First-principles data

La3YI2O12Cl2 [#18], compare: mixture by DFT-LDA -> volume in the local-density approximation 14.94 Å3/atom, energy of formation ΔEf (DFT-LDA) -2.300 eV per atom